We ran r²SCAN on a Si_O center in amorphous Si4N2O5 (avg. over sites) (remark: the same calculation in HSE06 failed its lab check in oxides; a learned potential made the glass) and found that its (2+/1+) defect level above the top of the valence band is 0.57 eV, its (1+/0) defect level above the top of the valence band is 1.13 eV, its acceptor ionization energy (0/1-) is 2.98 eV, its (1-/2-) defect level above the top of the valence band is 3.93 eV, its (2+/0) defect level above the top of the valence band is 0.85 eV and its (0/2-) defect level above the top of the valence band is 3.46 eV.
We ran r²SCAN on La2 O5 Se2 Ti2 in C2/m, no. 12 and found that its arithmetic mean of the phonon frequencies is 277 1/cm, its first-moment Debye temperature is 531 K, its largest phonon band gap is 108 1/cm, its zero-point energy is 51.5 meV/atom and its constant-volume specific heat capacity at 298 K is 0.377 kJ/(kg K).
We ran r²SCAN + SOC on Mn1 Pd1 Rh1 Zn1 in F-43m, no. 216 and found that its Mn orbital moment for magnetization along [1 −1 1] is 0.018 Bohr magnetons and its Mn orbital moment for magnetization along [110] is 0.019 Bohr magnetons.
When Fe1 K3 O8 V2 in P-3m1, no. 164 is calculated with r²SCAN + SOC, the orbital moment μ_L of Fe for spins parallel to the c axis is 0.013 Bohr magnetons and the μ_orb of Fe (spins ∥ a) is 0.013 Bohr magnetons.
We ran r²SCAN + SOC on Fe5 Ta1 V4 in P4/mmm, no. 123 and found that its μ_orb of Ta (spins ∥ a) is 0.008 Bohr magnetons.
When a S_N center in Hf2 N2 O1 in I4/mmm, no. 139 (under the most favorable growth conditions for the defect) is calculated with r²SCAN with HSE06 band edges, the formation energy at the VBM for charge state +1 is 1.21 eV, the formation energy at the VBM for charge state 0 is 3.38 eV and the formation energy at the VBM for charge state -1 is 5.77 eV.
We ran r²SCAN+rVV10 on Hg1 I1 Rb1 in P4/nmm, no. 129 and found that its absolute value of eQV_zz/h at the mercury nucleus is 13.8 MHz and its highest ν_NQR(Hg) is 6.88 MHz.
We ran r²SCAN with HSE06 band edges on a Ni_Hf center in B6 Hf1 O18 Sr7 in R-3, no. 148 (under the most favorable growth conditions for the defect) (remark: further charges may be stable) and found that its defect formation energy E^f for a mid-gap Fermi level is -0.80 eV.
When Pd2 Pt4 Rh3 in C2/m, no. 12 is calculated with r²SCAN, the η of the EFG at Pd is 0.21.
We ran r²SCAN on the Ga2AsSb(001)/TaN interface and found that its γ_int is 0.74 J m-2.
When La3 N5 Se2 Ta2 in I4/mmm, no. 139 is calculated with HSE06 + SOC, the intrinsic thermopower at 300 K with a scattering rate proportional to the density of states is -663 μV/K.
We ran GW (G0W0 from HSE06) on shandite Co3InSnS2 and found that its calculated electronic band gap is 0.62 eV.
When Ir-193 Mossbauer data on As1 Ir1 Se1 in Pbca, no. 61 is calculated with r²SCAN, the nuclear quadrupole splitting of Ir is -0.86 mm/s, the principal component of the electric field gradient at the iridium site is -5.03 ×10²¹ V/m² and the η of the EFG at Ir is 0.85.
We ran r²SCAN on Al4 Pt1 Ru3 in R-3m, no. 166 and found that its principal component of the electric field gradient at the platinum site is 3.64 ×10²¹ V/m² and its η of the EFG at Pt is 0.00.
We ran r²SCAN + SOC on electrons in Mg4CdS5 in P3m1 and found that its thermopower at 300 K for a doping level of 1e+18 cm⁻³ is -355 μV/K, its thermopower at 300 K for a doping level of 1e+19 cm⁻³ is -160 μV/K and its thermopower at 300 K for a doping level of 1e+20 cm⁻³ is -25 μV/K.
We ran r²SCAN + SOC on Cu1 Se3 Sr1 Y1 in Cmcm, no. 63 and found that its undoped thermopower at 600 K with ∇T along c is 114 μV/K and its undoped thermopower at 900 K with ∇T along c is 43 μV/K.
When Ca1 Ga2 Pt3 in P6/mmm, no. 191 is calculated with r²SCAN, the principal component of the electric field gradient at the platinum site is -11.4 ×10²¹ V/m² and the η of the EFG at Pt is 0.55.
We ran r²SCAN on amorphous Fe55B35Ta10 (remark: a learned potential made the glass; the density missed its lab check) and found that its mean coordination by solid-angle shells is 11.555 and its mean bond length by solid-angle shells is 2.421 Å.
When VSb2 (vanadium diantimonide) in I4/mcm, no. 140 is calculated with r²SCAN (remark: The state that began with all its spins parallel has moments of quite other sizes, and lies 68 meV per spin above this order in r2SCAN, which is far less than in the model. So its spins don't follow the model, and none of these values can be relied on), the Neel temperature is 763 K, the mean-field critical temperature is 896 K, the Curie-Weiss temperature θ_CW is -663 K, the spin-wave bandwidth is 298 meV and the fastest spin-wave speed is 130 km s⁻¹.
When Ca1 O10 V4 in Pmm2, no. 25 is calculated with r²SCAN+U, the rms vibrational amplitude of Ca in the a direction at 298 K is 0.074 Å, the RMS atomic displacement (Ca, b axis, 298 K) is 0.096 Å, the rms vibrational amplitude of calcium in the c direction at 298 K is 0.093 Å, the rms vibrational amplitude of V in the a direction at 298 K is 0.067 Å, the RMS atomic displacement (V, b axis, 298 K) is 0.066 Å and the rms vibrational amplitude of vanadium in the c direction at 298 K is 0.105 Å.
When Au1 S3 Sc1 Sr1 in P2_1/m, no. 11 is calculated with r²SCAN, the principal component of the electric field gradient at the gold site is 25.5 ×10²¹ V/m² and the η of the EFG at Au is 0.35.
We ran r²SCAN on Ta6CoRh5 in Immm and found that its mean spins by Hirshfeld partitioning (Co) is 1.18 μB.
We ran r²SCAN with HSE06 band edges on a W_Nb center in Ba2 La1 Nb1 O6 in C2/m, no. 12 (under the most favorable growth conditions for the defect) (remark: further charges may be stable) and found that its formation energy at the VBM for charge state +1 is -3.40 eV, its formation energy at the VBM for charge state 0 is 0.32 eV and its formation energy at the VBM for charge state -1 is 5.04 eV.
We ran r²SCAN on CaBi(BO3)2 in R-3 and found that its enthalpy of formation is -2.34 eV/atom.